Computed values

crystal & space group & theory & shear modulus of elasticity [GPa] & modulus of elasticity in tension [GPa] \\
\hline
monoclinic KFeMo$_2$O$_8$ & C2/c & r2SCAN+U & 13 & 34 \\
Ti3GaC2 & P63/mmc & DFT-PBEsol & 134 & 320 \\
orthorhombic TlSn$_2$Se$_3$ & Immm & r2SCAN+rVV10 & 17 & 47 \\
triclinic Fe$_3$(SO$_4$)$_4$·14H$_2$O & P$\bar{1}$ & r2SCAN+rVV10 & 12 & 33 \\
tetragonal CaRuB & P4/nmm & r2SCAN+rVV10 & 29 & 72 \\
orthorhombic CsNdCuTe$_3$ & Cmcm & DFT-r2SCAN & 8 & 20 \\
tetragonal TaIr$_3$Al$_2$ & P4/mmm & DFT-r2SCAN & 149 & 377 \\
Li4TaO5 & I4/m & DFT-r2SCAN & 66 & 160 \\
orthorhombic RbCdBr$_3$ & Pnma & DFT-r2SCAN & 9 & 23 \\
monoclinic Ag$_3$AuCd & Cm & DFT-r2SCAN & 28 & 77 \\
K2Zn5As4 & Cmcm & r2SCAN+rVV10 & 30 & 75 \\
orthorhombic Ca$_2$Ir$_2$Zn & Immm & DFT-PBEsol & 40 & 107 \\
tetragonal SrLa$_2$Te$_4$ & I$\bar{4}$2d & r2SCAN+rVV10 & 27 & 69 \\
triclinic LiVO$_3$ & P$\bar{1}$ & DFT-r2SCAN & 21 & 54 \\
tetragonal BaZnAsF & P4/nmm & DFT-r2SCAN & 31 & 79 \\
orthorhombic Cs$_2$Zn$_3$SnP$_4$ & Ibam & DFT-r2SCAN & 21 & 52 \\
hexagonal Ra$_5$V$_3$O$_{12}$F & P6$_3$/m & r2SCAN+rVV10 & 25 & 67 \\
monoclinic Ti$_2$CuSi$_2$ & C2/m & DFT-r2SCAN & 86 & 219 \\
hexagonal YAl$_3$C$_3$ & P6$_3$/mmc & r2SCAN+rVV10 & 147 & 343 \\
orthorhombic Ce$_4$Ni$_3$Pt & Pmm2 & DFT-r2SCAN & 13 & 36 \\
rhombohedral Li$_2$Cd$_2$O$_3$ & R$\bar{3}$m & DFT-r2SCAN & 55 & 142 \\
La27Pt17Cu & P1 & DFT-r2SCAN & 13 & 36 \\
BaSrCeBiO6 & P-1 & r2SCAN+rVV10 & 52 & 135 \\
trigonal CuZn$_{18}$W$_{17}$N$_{36}$ & P3m1 & DFT-r2SCAN & 108 & 285 \\